With r2SCAN+rVV10, we obtain for the reaction Zn-O + H2O → Zn-OH + H-O of one molecule with one Zn-O bond in ZnSnO3 with an amorphous structure (at one 2.01 Å bond picked for a low transition state, with the attacked Zn bonded to 4 O, and the leaving O to 2 Sn and 1 Zn at angles of 98° and 132° to the bond, with the molecule beside it, before it reacts) (remark: a learned potential made the glass; other bonds change too) a leaving-group distance d(Zn–O_lg) at the attacked Zn of 3.29 Å, a Zn–O distance (attacked atom to the molecule's O) of 2.03 Å, a distance between the O of the molecule and the transferred H of 1.05 Å and a leaving O–transferred H separation of 1.41 Å.